First-principles data

| crystal | symmetry | case | method | V/N [A^3/atom] |
|---|---|---|---|---|
| K2SnAs2 | Ibam | -0.8% uniaxial strain along [010] | r2SCAN meta-GGA | 33.9 |
| Cu2MgI4 | Cmmm | - | PET-OMAD-S+D3(BJ) (machine-learned potential) | 24.7 |
| Hf2Ag2ZnF14 | C2/m | - | MACE-MPA-0 (machine-learned potential) | 15.0 |
| Zr3TaMo8 | R3m | - | SevenNet-0 (machine-learned potential) | 18.2 |